Calculated properties

wurtzite zinc monoxide (space group P63mc), aluminum–copper defect pair (Al_Zn–Cu_Zn), charge 0, C1 symmetry, local vibrational mode: the highest of 7, mainly a stretch of O-Al
functional: r2SCAN meta-GGA
remark: its lab check passed, but had no case like this; the structure may be metastable in r2SCAN
isotope shift of the harmonic wavenumber (¹⁸O in place of ¹⁶O at an O 1.75 Å from the defect's Al): -24.6 cm-1

rearranged form of bare monoclinic ZrO2(001), after replacing 2.8 O per nm² by 2 F each, reaction O(surface) + F2(g) → 2 F(surface) + 1/2 O2(g), 1.07 nm² cell
functional: rev-vdW-DF2//r2SCAN+rVV10
remark: not checked against measurements
mean reaction energy (from zero up to this coverage): -5.52 eV

gaseous NiMe2(tmeda), name: dimethyl(tetramethylethylenediamine)nickel
functional: binary-encounter-Bethe (BEB) theory on G0W0 levels//ωB97X-D3(BJ)
remark: not checked against measurements
electron-impact ionization rate coefficient (Maxwellian electrons, kT = 2 eV): 2e-15 m³/s
electron-impact ionization rate coefficient (Maxwellian electrons, kT = 3 eV): 1.1e-14 m³/s
electron-impact ionization rate coefficient (Maxwellian electrons, kT = 5 eV): 5.4e-14 m³/s
electron-impact ionization rate coefficient (Maxwellian electrons, kT = 10 eV): 2.5e-13 m³/s

shorted capacitor of tetragonal (P4mm) PbTiO3 (001) between Ru(0001) electrodes, 11 cation planes thick, ending in TiO2, hcp Ru strained to fit the film, abrupt single-domain model, at the interface that the polarization points toward
functional: r2SCAN+rVV10
remark: not checked against measurements
distance from the film's outermost cations to the electrode's first plane: 2.20 Å
buckling of the electrode's first plane: 0.28 Å
Bader charge of the nearer half of the electrode: -0.38 e/nm²
mean Bader charge of the film's outermost O: -1.22 e
greatest height of the film's O beyond its outermost cations: -0.07 Å

amorphous multicomponent oxide with In, Ga and Zn cations in a mole ratio of 2:1:3, O atom (neighbours Zn at 2.00 Å (which has 4 O), Zn at 2.02 Å (4 O), Zn at 2.07 Å (4 O), In at 2.12 Å (4 O); 2.32 Å from the defect) at an O vacancy (charge +2; the missing O was bonded to 2 In and 1 Zn; nearest metals Zn at 2.1 Å, In at 2.4 Å, In at 2.8 Å, Zn at 3.1 Å and Zn at 3.1 Å)
functional: LAK on r2SCAN geometries
remark: such values missed their lab check; a learned potential made the glass; includes a lasting rearrangement of the glass
quadrupole coupling C_Q of ¹⁷O: 1.22 MHz
field-gradient asymmetry η: 0.32

intermediate of the gas-phase ligand exchange MoH2(EtCp)2 + AlH3 → MoH3(EtCp) + AlH2(EtCp), singlet spin state, old bonds retained alongside the new
functional: ωB97X-D3(BJ)
Al-C distance (bond that the reaction forms): 1.96 Å
Al-C Mayer bond order (bond that the reaction forms): 0.99

clean Si-Co-Si trilayer-terminated CoSi2(111), O atom (bonded to H and C, and to Si of the surface) of intact adsorbed tBuOH, surface coverage 0.91 nm⁻²
functional: RPBE ΔSCF on r2SCAN+rVV10 geometries
remark: its lab check passed, but had no case like this
core-level O 1s binding energy (from the Fermi level, calibrated to one measured line): 533.41 eV

4H-carborundum, substitutional silver on the silicon site, 4H polytype, charge +1, spin 1, on the hexagonal site of Si, about C1 symmetry, nucleus: C with 4 Si at 1.88 to 1.89 Å, 2.9 Å from the atom with the most spin, mean of 2 alike
functional: r2SCAN on HSE06 geometries
net spin on the atom (in its Voronoi cell): 0.039 electrons

Ia-3 In2O3 with 4.8×10²⁰ Nb atoms/cm³ occupying 1.56% of the In positions, q = 0 dopants repeated periodically, site bonded to 6 O, r2SCAN lattice constants of the undoped host, site point group 2
functional: r2SCAN meta-GGA
remark: not checked against measurements
change from spin-orbit coupling in the Fermi level's depth in the band (undoped host with as many electrons in rigid bands): -0.001 eV

Ti(OH)3-NHTi(OH)3 + H2SO4 reaction in water (Ti–N cleavage, cluster model of an oxidized Ti nitride surface), 3 more waters included explicitly, 1 mol dm⁻³ etchant with its components already associated, metal first takes up the new ligand
functional: ωB97M-V/C-PCM//B3LYP-D4
remark: this method missed its lab check; the metal has fewer neighbors than in many solids, so may react far more easily than its film; the metal may hold too few waters; ωB97M-V's barriers on metals are below measured ones; forms with a further bridge, which can be much lower, were left out
Gibbs energy barrier at 25 °C (largest rise from the reactants or any minimum reached first): 28.9 kJ/mol
log10 of the Eyring rate per bond in s⁻¹ (25 °C, 1 mol/L of preassociated etchant): 7.7

amorphous multicomponent oxide with In, Ga and Zn cations in a mole ratio of 5:1:6, Ga atom (bonded to 4 O; 3.93 Å from the defect) at an O vacancy with one H 3.3 Å away (charge -1; as H on metal; the missing O was bonded to 2 In and 2 Zn; the metals nearest to the vacant site are In at 1.6 Å, Zn at 1.8 Å, Zn at 2.0 Å, Zn at 2.3 Å and Zn at 3.6 Å)
functional: HSE06 on r2SCAN geometries
remark: such values missed their lab check; a learned potential made the glass; it may ionize in a larger cell; metals trap two of the electrons, and in HSE06 such forms are almost never as stable as charge +1
quadrupole coupling C_Q of ⁷¹Ga: -17.8 MHz

bixbyite yttrium sesquioxide, calcium–germanium defect pair (Ca_Y–Ge_Y), charge 0, on the Y site with 6 O at 2.25 to 2.33 Å, atom: Ge with 4 O at 1.80 to 1.82 Å, part of the defect
functional: PBEsol ΔSCF on r2SCAN geometries
remark: such values missed their lab check
core-level Ge 2p binding-energy shift (relative to Ge on Y's site at charge +1): -0.27 eV

RuF5* on CsCl-structured RuSi(110), Ru/Si-terminated, precovered with 6.2 Cl nm⁻², in-plane cell area 0.97 nm²
functional: optB88-vdW//rev-vdW-DF2
remark: the search may have missed a lower arrangement of the layer; a rough estimate, and no saddle
energy to press the molecule through the layer, relative to the gas: 0.02 eV

single Pt adatom at a close-packed step of Au(100)
functional: transition-state theory on RPBE with r2SCAN+rVV10's prefactor
remark: the same calculation in r2SCAN+rVV10 missed its lab check on barriers; the adatom is metastable, as it's lower once it enters or rearranges the surface; the prefactor is assumed, and may be tenfold off
rate per path of descending the step by exchange (25 °C): 3.1e+08 s⁻¹
rate per path of descending the step by exchange (100 °C): 1.9e+09 s⁻¹
rate per path of descending the step by exchange (250 °C): 1.5e+10 s⁻¹
rate per path of descending the step by exchange (400 °C): 4.6e+10 s⁻¹

Ni2Si (dinickel silicide) (space group Pnma), vacancy-assisted aluminum migration, at a Ni lattice site with a paired Ni vacancy, cell axes ordered b < a < c
functional: PBEsol on r2SCAN geometries
remark: not checked against measurements; activation energies built on it missed their lab check
migration barrier (along [100]): 1.38 eV
upper bound on the migration barrier (in all three dimensions): 1.68 eV
top of the highest hop in which the guest moves (above the lowest guest-vacancy pair): 1.12 eV

CuAl2 (copper dialuminide) (space group I4/mcm), substitutional rhenium on the copper site
functional: r2SCAN meta-GGA
Bader charge of Re: -4.57 e
magnetic moment of Re: 0 μB
relaxation volume: 7.3 Å³
shortest Re-Cu distance: 2.51 Å
shortest Re-Al distance: 2.56 Å

AlN(0001) with 0.75 F per top-layer Al atom, surface Al atom (bonded to 3 N, and to F of the adsorbate; 1.8 Å below the adsorbate-free surface's top heavy atom; one of 2 alike) beside intact adsorbed WF6, surface coverage 1.00 nm⁻²
functional: r2SCAN ΔSCF on r2SCAN+rVV10 geometries
remark: its lab check passed, but had no case like this; the slab has an unscreened polarization field; a bond of the surface opens
final-state (screening) part of the Al 2p3/2 shift (relative to the substrate's own line): 0.28 eV

amorphous In-Ga-Zn oxide (In:Ga:Zn = 1:2:1), In atom (bonded to 4 O; to 5 O without the defect; 2.37 Å from the defect) at an O vacancy (charge +2; the missing O was bonded to 1 In and 2 Ga; nearest metals Ga at 2.0 Å, In at 2.4 Å, Ga at 3.0 Å, Ga at 3.1 Å and Ga at 3.2 Å)
functional: HSE06 on r2SCAN geometries
remark: such values missed their lab check, which had only other elements; a learned potential made the glass
quadrupole coupling C_Q of ¹¹⁵In: 308 MHz

amorphous In2O3, In atom (bonded to 6 O; 2.81 Å from the defect) at an O vacancy holding two H (charge +2; as one H on metal and a hydroxyl; the missing O was bonded to 4 In; nearest metals In at 2.0 Å, In at 2.3 Å, In at 2.4 Å, In at 2.9 Å and In at 4.0 Å)
functional: HSE06 on r2SCAN geometries
remark: such values missed their lab check, which had only other elements; a learned potential made the glass
quadrupole coupling C_Q of ¹¹⁵In: -120 MHz

amorphous In-Ga-Zn oxide (In:Ga:Zn = 3:1:1), In atom (bonded to 6 O; 3.68 Å from the defect) at an O vacancy (charge 0; the missing O was bonded to 2 In and 2 Zn; nearest metals Zn at 1.4 Å, Zn at 1.5 Å, In at 2.4 Å, In at 2.6 Å and Zn at 3.6 Å)
functional: HSE06 on r2SCAN geometries
remark: such values missed their lab check, which had only other elements; a learned potential made the glass
quadrupole coupling C_Q of ¹¹⁵In: 181 MHz

Al (aluminium) (space group Fm-3m), one sulfur atom captured by a single vacancy, S neighboring 9 Al, incl. vacancy formation, μ_S from S2(g)
functional: RPBE on rescaled r2SCAN geometries
remark: not checked against measurements
solution energy (without zero-point energy): 0.26 eV
solution energy (with zero-point energy from r2SCAN): 0.26 eV

hydroxyl-terminated α-Al2O3(0001), 15.3 bridging OH per nm², reaction O-Co(C5H5)* + H2O → O-Co(OH)* + CpH (co-reactant's ligand exchange; following O-H* + CoCp2 → O-Co(C5H5)* + CpH; the grafted Co is bonded to one O and two OH of the surface), A = 1.37 nm² per surface cell
functional: transition-state theory on ωB97M-V//r2SCAN+rVV10
remark: r2SCAN+rVV10 missed its lab check on barriers; a higher saddle may lie on the way; the products lie above the transition state; the reference surface isn't in its lowest form; the reference surface relaxed to a lower form; the surface rearranged as it relaxed
log10 of the rate constant of crossing the barrier in s⁻¹ (from the adsorbed state, 300 °C): 1.2
log10 of the rate constant of crossing the barrier in s⁻¹ (from the adsorbed state, 400 °C): 2.9

TaC (space group Fm-3m), free-standing 2.9 nm thick (100) film, 13 atomic layers, 300 K, current along [011]
functional: PBEsol + non-self-consistent spin-orbit coupling on rescaled r2SCAN geometries
remark: not checked against measurements
ballistic conductance per width (Fermi level shifted by -0.2 eV): 34.2 G₀/nm
ballistic conductance per width (Fermi level shifted by -0.1 eV): 35.6 G₀/nm
ballistic conductance per width (Fermi level shifted by +0.1 eV): 39.8 G₀/nm
ballistic conductance per width (Fermi level shifted by +0.2 eV): 41.1 G₀/nm

(101) surface of α-cristobalite SiO2 with 4.9 Q³ silanols/nm², band of the rock of CH3 bonded to N (mixed with the rock of CH3 bonded to C; the higher in wavenumber of 2 such; one mode per cell) at the reacting site before the step O-Hf(NEtMe)(OH)2* + H2O → O-Hf(OH)3* + HNEtMe (earlier: Hf(NEtMe)4 binds at O-H and loses NEtMe as HNEtMe, then H2O replaces the grafted group's NEtMe with OH, releasing HNEtMe (twice)), in-plane cell area of 1.6 nm²
functional: r2SCAN+rVV10
remark: such values missed their lab check in r2SCAN+rVV10
harmonic wavenumber: 1243 cm-1